orthorhombic Hf0.5Zr0.5O2(100) on amorphous SiO2, mean line of the regular O atoms inside the amorphous SiO2 in a stack; PBEsol ΔSCF on HSE06 geometries (remark: one small model of the interface; the alloy is an ordered stand-in; includes this model's interface dipole); core-level O 1s binding energy (from the valence band maximum of orthorhombic Hf0.5Zr0.5O2, calibrated to one measured line): 530.24 eV
As2Se3 (C2/m), Br on Se's site, on the 4i site with 3 As neighbours at a mean 2.62 Å; r²SCAN+rVV10; QTAIM charge of the Br atom with the defect in the +1 charge state: -0.47 e; QTAIM charge of the Br atom with the defect in the -1 charge state: -0.45 e
a-InGaZnO4 cooled at a rate of 270 × 10¹² K/s, O atom (bonded to 1 In, 2 Ga and 1 Zn; 3.40 Å from the defect) at interstitial H (charge -1; as H on metal; nearest metals Ga at 1.7 Å, Zn at 1.8 Å, Zn at 2.6 Å, In at 3.0 Å and Ga at 3.1 Å); HSE06 on r²SCAN geometries (remark: such values missed their lab check; a learned potential made the glass; usually not the lowest form at this charge); oxygen-17 quadrupolar coupling C_Q: 0.92 MHz
methylated a-SiO2 slab modeling SiOCH, bearing 2.8 Si-CH3 groups and 1.4 OH groups per nm², reaction Co(CO)3(NO) → Co(CO)2(NO)* + CO, surface cell area 1.45 nm²; rev-vdW-DF2//r²SCAN+rVV10 (remark: not checked against measurements; one patch of a glass that a learned potential made; the slab may have a lower form); reaction energy to the adsorbed products, relative to the separated reactants: 0.72 eV; ΔE, separated reactants → separated products: 1.11 eV; energy required to desorb the gaseous product: 0.39 eV
3C-SiC, boron on the carbon site (B_C), 3C stacking, Q = 0, electron spin 1/2, roughly C1 defect geometry; PBEsol on HSE06 geometries; total net spin on boron atoms: 0.24 electrons; total net spin on carbon atoms: 0.55 electrons; total net spin on silicon atoms: 0.21 electrons
orthorhombic TaPtTe5 (Cmcm, orthorhombic), crystal structure from r²SCAN, cell edges a, b, c in order of increasing length; PBEsol + Boltzmann transport with a constant mean free path (remark: not checked against measurements; without dispersion, so weakly bound layers or chains may lie too far apart); transverse Lorentz-force magnetoresistance Δρ/ρ (mean over three axes, B × MFP = 100 T nm): 2.7 %; transverse Lorentz-force magnetoresistance Δρ/ρ (mean over three axes, B × MFP = 1000 T nm): 60 %; three-axis-averaged longitudinal orbital magnetoresistance at Bλ = 100 T·nm: 1.2 %; three-axis-averaged longitudinal orbital magnetoresistance at Bλ = 1000 T·nm: 13 %
Ruddlesden–Popper (RP) compound Sr3Sn2O7, SG Cmc21, stress = 0, ideal RP axes a ≤ b; DFT (LDA) (remark: the same calculation in PBEsol on the r2SCAN+rVV10 structure missed its lab check); optical relative permittivity parallel to a: 4.12; electronic dielectric constant ε_∞ along b: 4.12; ε^∞_cc: 4.10
beta-Si3N4 (P63/m, hexagonal), arsenic on the nitrogen site (As_N), charge +1, spin 1/2, on the N site with 3 Si at a mean 1.73 Å, about C3h symmetry, nucleus: Si with 3 N at 1.70 to 1.71 Å and 1 As at 2.18 Å, 2.18 Å from the atom with the most spin, mean of 3 alike; hybrid DFT (HSE06) (remark: this charge is never the stable one; the isotropic part lacks core polarization); ²⁹Si A-tensor principal component of least magnitude: 18.9 MHz; median-magnitude eigenvalue of A(²⁹Si): 19.8 MHz; silicon-29 hyperfine interaction along the principal axis of strongest coupling: 22.7 MHz
Si-I, germanium–nitrogen complex (Ge_Si–N_Si), charge 0, spin 1/2, about C3v symmetry, nucleus: Si with 4 Si at 2.35 to 2.36 Å, 7.8 Å from the atom with the most spin, mean of 3 alike; hybrid DFT (HSE06) (remark: sensitive to the k-mesh; rough, as it's sensitive to the k-mesh; the isotropic part lacks core polarization); isotropic hyperfine constant a(²⁹Si): -4.60 MHz; ²⁹Si dipolar hyperfine coupling T (A∥ = a_iso + 2T): -0.19 MHz
tetragonal Hf2Si (I4/mcm, tetragonal), Si-rich by 0.2 at.%; PBEsol + dilute-defect thermodynamics (remark: the same calculation in r2SCAN missed its lab check on diffusion in compounds; a lower path may exist); apparent activation energy for diffusion parallel to c by the Hf interstitial mechanism at 300 °C, formation and migration energies combined: 8.46 eV
the gas-phase oxidative addition RhCl(PF3) + HI → RhHClI(PF3); ωB97X-D3(BJ); Hirshfeld partial charge on the Rh atom of the first reactant: 0.35 e; reacting I-H bond distance in reactant 2: 1.61 Å; Mayer bond order in reactant 2 of the I–H bond involved in the reaction: 0.99; net atomic charge of I in the second reactant from Hirshfeld analysis: -0.06 e
monoclinic (P21/c) Hf0.5Zr0.5O2 with Y on 6.25% of the cation sites and compensating vacancies on 1.56% of the O sites, clamped to the polar phase's (111) plane at 0% biaxial strain, in its own lowest orientation, one quasi-random Hf15Zr15Y2O63 cell; r²SCAN+rVV10 (remark: the monoclinic phase is strongly distorted); effective coordination of Y atoms: 6.5; mean interatomic distance from Y to its bonded neighbors: 2.288 Å; effective coordination of Hf atoms: 6.2; mean interatomic distance from Hf to its bonded neighbors: 2.118 Å; effective coordination of Zr atoms: 6.2; mean interatomic distance from Zr to its bonded neighbors: 2.131 Å
the reaction Ir(MeCp)(chd)* + O* → Ir(MeCp)* + cyclo[CH(O)CHCH2CH2CHCH]* on Ir(111), chd: 1,3-cyclohexadiene; rev-vdW-DF2 (remark: this method missed its lab check; the path may rise further; only an estimate, as no saddle converged); activation barrier from reactants adsorbed at infinite separation: 1.08 eV
Si–Si bond scission in Si(SiH3)2(OH)-SiH3 (Si cluster model) by aqueous HF in the presence of HCl, 1 M pre-complexed etchant, +3 explicit H2O, associative route; PBE0-D3(BJ)/SMD//B3LYP-D4 (remark: this method missed its lab check; the change with temperature is unreliable); log10 of the Eyring rate constant per bond (s⁻¹) at 80 °C and 1 M preassociated etchant: -6.7
La2Ru3Ge5 (Ibam), r2SCAN structure, axes c < a < b; hybrid DFT (HSE06); ρλ along the a axis at constant λ: 93.4 ×10⁻¹⁶ Ω m²; ρλ along the b axis at constant λ: 224 ×10⁻¹⁶ Ω m²; ρ₀λ product along c (constant mean free path approximation): 54.5 ×10⁻¹⁶ Ω m²; resistivity times electron mean free path (same λ for all states, from the directional mean of the conductivity): 89.5 ×10⁻¹⁶ Ω m²
Ni substituting for Sc at the Σ5 (210)[001] symmetric tilt grain boundary in L12 Al3Sc, segregant areal density 2.68 nm^-2; r²SCAN + Landauer transport (remark: this method missed its lab check on pure metals' clean boundaries; may not be converged); ΔRA relative to the clean boundary: 0.9 fΩ m²; resistance–area product (RA): 2.43 fΩ m²; average reflection probability R: 58.3 %; conductance per area from the Landauer formula: 0.2399 ×10¹⁵ S/m²
[Fe(H2O)6]²⁺ + C2H7NO = [Fe(C2H7NO)(H2O)4]²⁺ + 2 H2O (aqueous), ligand, in any protonation state: ethanolamine; LC-ωPBE-D3(BJ)/SMD//B3LYP-D4 with no outer waters (remark: the same calculation in ωB97M-V/SMD missed its lab check; the method's mean absolute error on like measurements is 8.8 log units); log10 of the association constant at 25 °C: 7.2
monoclinic HfO2, tin–vacancy complex (Sn_Hf–V_O), most favourable atomic arrangement for each defect charge; hybrid DFT (HSE06) (remark: its two charges lie on unlike sites or axes; not checked against measurements); trap level E_t − E_v (2+/0): 3.04 eV; shift per unit pressure of the (+2/0) defect level measured from the valence band edge, E_T − E_V: 0 meV/GPa; pressure coefficient of E_C − ε(+2/0): 0 meV/GPa
bcc W(100) roughened by a half-monolayer strip of its own atoms between two straight steps, steps spaced roughly 12.7 Å apart, supercell area A = 80 Å²; PBEsol + Boltzmann transport (remark: the same calculation in r2SCAN missed its lab check; the bare face reconstructs in this cell); diffusivity of surface scattering, 1 - p (0 if perfectly specular): 0.749; direction-averaged (ρ − ρ_bulk)·d per surface of a thick film: 12.96 μΩ cm nm; excess resistivity–thickness product per surface in the thick-film limit, with current along the [001] step edges: 12.72 μΩ cm nm; (ρ − ρ_bulk)·t per surface of a thick film (current along [010], ⊥ steps): 13.20 μΩ cm nm
perovskite CaTiO3:Zr (3 Zr_Ti per 8 f.u.), one SQS realization, zero-stress geometry, s.g. P1; HSE06 on r²SCAN+rVV10 geometries (remark: not checked against measurements); computed electronic band gap: 4.18 eV
gas-phase reaction MoCl4(NCMe)2 → MoCl3(NCMe)2 + Cl, NCMe: acetonitrile; a collision-limit estimate on PBE0-D3(BJ) (remark: not checked against measurements; a ground state's spin is unsure); log₁₀ of the upper-bound high-pressure-limit rate coefficient in s⁻¹ at 200 °C: -14.0; log₁₀ of the upper-bound high-pressure-limit rate coefficient in s⁻¹ at 300 °C: -8.6; log₁₀ of the upper-bound high-pressure-limit rate coefficient in s⁻¹ at 400 °C: -4.9
clean (0001) surface of ruthenium, full inhibitor layer of butylamine (bound by BuNH2 → C4H10N* + ½ H2), 1.57 nm² surface unit cell, packing density 2.5 molecules/nm²; r²SCAN+rVV10; mean surface-adsorbate C-Ru bond length: 2.17 Å; mean surface-adsorbate N-Ru bond length: 2.19 Å; mean Q_Bader of a molecule's largest adsorbed fragment: -0.27 e; Δμ per cell vs. the uninhibited surface (positive for positive end outward): 1.83 e Å
short-circuited Cr/BaTiO3/Cr heterostructure (tetragonal P4mm film, all layers (001)-oriented), 17 cation planes thick, ending in TiO2, bcc Cr strained to fit the film, abrupt single-domain model, planes counted from the interface that the polarization points away from; r²SCAN+rVV10 (remark: not checked against measurements); out-of-plane polar cation–anion displacement in cation layer 7: 0.10 Å; out-of-plane polar cation–anion displacement in cation layer 8: 0.08 Å; out-of-plane polar cation–anion displacement in cation layer 9: 0.10 Å; out-of-plane polar cation–anion displacement in cation layer 10: 0.08 Å; out-of-plane polar cation–anion displacement in cation layer 11: 0.10 Å; out-of-plane polar cation–anion displacement in cation layer 12: 0.08 Å
Al2O3, PKA on the O sublattice, structure: corundum, PKA coordination: 4 Al, cell: 190 atoms, temperature: 0 K, recoil angle to [-1010]: ~3°, angle from head-on to a bonded neighbor: 48°, impact parameter: 0.1 Å (O atom 2.5 Å ahead); r²SCAN molecular dynamics (remark: this method missed its lab check in oxides; the damage healed quickly in one run near room temperature; from the kinematics of one head-on collision with a free atom); minimum xenon ion kinetic energy to reach the recoil threshold for any stable defect: 55.8 eV; threshold electron energy for any lasting knock-on damage: 139 keV
amorphous In-Ga-Zn-O (In:Ga:Zn = 5:1:3), O atom (bonded to 2 In and 2 Zn; to 1 In and 2 Zn without the defect; 3.79 Å from the defect) at an O vacancy (charge 0; the missing O was bonded to 4 In; nearest metals In at 1.7 Å, In at 1.9 Å, In at 2.1 Å, In at 2.6 Å and Zn at 3.2 Å); DFT (r2SCAN) (remark: not checked against measurements; a learned potential made the glass; it may ionize in a larger cell; with the core hole its sign may differ); O 1s binding energy shift in the initial-state approximation, relative to the O mean in the pristine film: -0.04 eV; O 1s BE shift (initial state only, same atom, defective minus pristine): 0.31 eV
hexagonal Pd2Si (P-62m, hexagonal), N bound to the Pd vacancy, the lowest of the inequivalent Pd sites, N next to 2 Si, including the vacancy's formation, N taken from NH3 with release of H2, removed Pd referred to the pure element; r²SCAN+rVV10 on rescaled r²SCAN geometries (remark: not checked against measurements); heat of solution without zero-point correction: 3.97 eV; solution energy including r2SCAN zero-point energy: 3.53 eV
gas-phase dissociative electron attachment e⁻ + AlCl2(dmp) → AlCl2 + dmp⁻, dmp: 3-dimethylaminopropyl; PBE0-D3(BJ)//ωB97X-D3(BJ) (remark: not checked against measurements); thermodynamic energy threshold E_thr at 0 K: 4.71 eV
neutral Ge atom interacting with a neutral Sb atom in vacuum, lowest state found, a positive value means Sb is the positive end of the dipole; scalar-relativistic r²SCAN; dipole moment μ at an interatomic distance of 1.3 Å: 0.41 D; dipole moment μ at an interatomic distance of 1.4 Å: 0.34 D; dipole moment μ at an interatomic distance of 1.5 Å: 0.27 D; dipole moment μ at an interatomic distance of 1.6 Å: 0.21 D; dipole moment μ at an interatomic distance of 1.8 Å: 0.07 D; dipole moment μ at an interatomic distance of 2 Å: -0.07 D
e + Co(CO)2(NO)(PH3) → CO + Co(CO)(NO)(PH3)+ + 2e (dissociative ionization, gas phase); ωB97M-V//ωB97X-D3(BJ) (remark: not checked against measurements; far from the other functionals; spin-contaminated); thermodynamic energy threshold E_thr at 0 K: 7.92 eV
acidic Si–O hydrolysis (cluster: Si(OH)2F-OSiH3, model for: SiO2, etchant: aq. H3O⁺), 1 further explicit water, etchant at 1 mol/L, associative path; DLPNO-CCSD(T)/CBS//B3LYP-D4 plus ωB97M-V/SMD solvation (remark: this method missed its lab check; the change with temperature is unreliable; a structure keeps a stray imaginary mode; with so few waters the separated reactants lie too high, so the etchant seems too reactive); base-10 logarithm of the per-bond Eyring rate in s⁻¹ at 80 °C and an etchant concentration of 1 mol L⁻¹: -1.2; base-10 logarithm of the per-bond Eyring rate in s⁻¹ at 160 °C and an etchant concentration of 1 mol L⁻¹: 0.0
neutral Br atom interacting with a neutral Cd atom in vacuum, zero of energy at infinitely separated atoms, lowest electronic state obtained; scalar-relativistic Hartree-Fock (remark: not checked against measurements); interaction energy ΔE_int at 0.7 Å: 832.2 eV; interaction energy ΔE_int at 0.8 Å: 513.1 eV; interaction energy ΔE_int at 0.9 Å: 314.3 eV; interaction energy ΔE_int at 1 Å: 194.3 eV; interaction energy ΔE_int at 1.1 Å: 122.9 eV; interaction energy ΔE_int at 1.2 Å: 79.60 eV
tetragonal (P4mm) BaTiO3(001) sandwiched between SrO-terminated SrRuO3(001) electrodes under short-circuit conditions, abrupt interfaces, cubic perovskite SrRuO3 strained to match a single-domain, TiO2-terminated film of 17 cation planes, biaxial film strain -1%, planes numbered from the film face carrying negative bound charge; r²SCAN+rVV10 (remark: not checked against measurements); cation ⟨q_Bader⟩ in cation layer 1: 2.30 e; cation ⟨q_Bader⟩ in cation layer 2: 1.56 e; cation ⟨q_Bader⟩ in cation layer 3: 2.30 e; cation ⟨q_Bader⟩ in cation layer 4: 1.56 e; cation ⟨q_Bader⟩ in cation layer 5: 2.29 e; cation ⟨q_Bader⟩ in cation layer 6: 1.56 e